Cl on Se's site beside Cl on Se's site in the same plane in free-standing monolayer 2H-WSe2 by rev-vdW-DF2 → equilibrium charge state at midgap 0.00 e